Computed values

When Li2TeBr6 [R-3] is calculated with MACE-MPA-0+D3(BJ) (machine-learned potential), the bulk modulus is 18 GPa.
When NbPd [P4/nmm] is calculated with PET-MAD-S 1.6 (machine-learned potential), the bulk modulus is 178 GPa.